Calculated properties

Formula  System  Method  Remark  d(F–Hf) [Å]
surface-fluorinated (-111)-oriented monoclinic HfO2 (fluorine areal density 18.3 nm⁻²)  surface F atom (bonded to Hf; 0.5 Å below the adsorbate-free surface's top heavy atom) beside intact adsorbed HF, θ = 0.76 nm⁻²  r²SCAN+rVV10  the surface is metastable, as it has a lower form; a bond of the surface opens  1.92